{"formula": "LaHfIr₂", "sg": "#123", "xc": "SG4", "volume [Å³ per atom]": 19.2}
{"formula": "BaPb₃Ga₄O₁₀", "sg": "#1", "xc": "DFT-PBEsol", "lowest optical phonon at the zone centre (negative if imaginary) [cm⁻¹]": 41.68, "mean electronic relative permittivity": 4.931, "long-wavelength refractive index (mean over directions)": 2.221}